- tetragonal Ru4CoAl5 [No. 123]: r2SCAN+rVV10 energy of formation -0.66 eV per atom
- cubic Sc2SnSe4 [No. 227]: PBEsol elastic constant C44 6.90 GPa, Poisson's ratio (Hill average) 0.442, longitudinal speed of sound in a polycrystal 3.655 km/s, transverse speed of sound in a polycrystal 1.182 km/s, elastic Debye temperature 134.0 K
- rhombohedral Se4O9 [No. 148], (0001) biaxial strain, ε = -2%: HSE06+D3(BJ) computed band gap 3.32 eV
- rhombohedral BaBiO3, [1-100]–[0001] shear strain: +3.38%: optB88-vdW (remark: doubtful: the cells may differ in a second way, such as a distortion that only some of them made, so their differences needn't come from the stated change) lowest optical phonon at the zone centre (negative if imaginary) 79.66 cm⁻¹
- orthorhombic ordered Mg0.25Cd0.75Te [No. 38]: DD-RSH-CAM computed band gap 2.16 eV
- cubic CaMgAl4 [No. 216]: PET-OMAD-S (machine-learned potential) energy of formation -0.16 eV per atom
- BeCuAgGeTe4 [I-4]: r2SCAN density 5.812 g/cm³, mean distance to the nearest neighbour 2.553 Å, lattice constant a 5.947 Å, lattice constant c 12.33 Å, mean distance from the Te site to its 4 nearest neighbours 2.611 Å
- trigonal CaBePH [No. 156]: RPA@r2SCAN energy of formation -0.87 eV per atom